compound & symmetry & case & theory & remark & result \\
\hline
trigonal Be$_3$Zn$_3$S$_4$Te$_2$ & P3m1, #156 & - & r2SCAN meta-GGA & doubtful & phonon thermal conductivity along the c-axis at 300 K 9.286 W/(m·K) \\
triclinic CdGaAlSSe$_3$ & P1, #1 & (001) plane strained biaxially by +2% & HSE12 & without LO-TO splitting & highest-frequency Γ mode without LO–TO splitting 416 cm⁻¹ \\
tetragonal erbium oxyfluoride & P4/nmm, #129 & - & SOGGA & - & maximum site-projected spin moment 2.863 μ_B \\
tetragonal Rb$_2$MgSiS$_4$ & I-42m, #121 & - & DD-RSH-CAM & - & computed minimum vertical band gap 5.810 eV \\
tetragonal YLuV$_2$O$_8$ & I-4, #82 & - & SevenNet-0 (machine-learned potential) & - & bulk modulus B 143 GPa \\
tetragonal SbSO & I4/mmm, #139 & uniaxially strained by +1% along [110] & HSE06 hybrid DFT & - & frequency of the lowest Γ-point optical mode (negative values denote imaginary frequencies) -126.1 cm⁻¹ \\
orthorhombic ordered Sr$_{0.5}$Ca$_{0.5}$AgNiSi$_2$ & C222, #21 & - & DFT (PBEsol) & - & frequency of the lowest Γ-point optical mode (negative values denote imaginary frequencies) 73.65 cm⁻¹ \\
monoclinic Sc$_2$Te$_2$Se & Cc, #9 & - & HSE06 hybrid DFT & - & density 4.987 g/cc; mean NN distance 2.773 angstrom; cell parameter a 12.31 angstrom; b-axis length 7.095 angstrom; unit cell dimension c 7.721 angstrom; interaxial angle β in the conventional cell 123.1 deg \\